Calculated properties

fcc rhodium metal, neutral vacancy, 27-atom cell, from the pure elements by MACE-MPA-0 (machine-learned potential) => defect formation energy 1.93 eV; vs measured: Rh (Fm-3m): vacancy formation energy 1.9 eV (from non-linear high-temperature specific heat, modulation calorimetry)
Sr5BiAs2 [No. 69], Ge substituting for As, 1 in 8 by DFT (r2SCAN) => density of states within about 0.4 eV of the Fermi level 0.299 states/eV per atom
NbMo5 [No. 12], (010) surface plane, 8.9 Å film by hybrid DFT (HSE06) => calculated band gap 0.00 eV
In2SnTeO8 [No. 65], (100) surface plane, 10.0 Å film by DFT (PBEsol) => work function 7.20 eV
MnPt2Al4 [R-3m], (10-11) surface, 10.8 Å film by DFT (PBEsol) => density of states within about 0.2 eV of the Fermi level 0.532 states/eV per atom, spin polarisation near the Fermi level -57.18 %, largest spin moment on one atom 2.380 μB
LaCuAlSi2 [No. 119], (100) surface plane, 8.1 Å film by mBEEF (remark: doubtful: it includes the strain energy of another functional's geometry) => surface energy 1.04 J/m2
SrMn2F6 [No. 12] by AM05 (remark: not the ground state) => largest spin moment on one atom 4.635 μB
Heusler ScCu2Ga [Fm-3m], W substituting for Sc, 1 in 8 by BLYP => density of states within about 0.4 eV of the Fermi level 0.318 states/eV per atom
WTi3C4 [No. 139], vanadium substituting for W, 1 in 4 by r²SCAN+SOC (remark: doubtful: it includes the strain energy of another functional's geometry) => substitution energy -0.67 eV
Na2TlPS4 [No. 121], (100) surface plane, 7.0 Å film by DFT (PBEsol) => ionization energy 5.80 eV
SrPdAg4 [No. 216], neutral Ag-on-Pd antisite, 24-atom cell by DFT (PBEsol) => density of states within about 0.4 eV of the Fermi level 0.298 states/eV per atom
NiSn2 [No. 225], neutral Sn-on-Ni antisite, 24-atom cell by DFT (PBEsol) (remark: doubtful) => density of states within about 0.4 eV of the Fermi level 0.480 states/eV per atom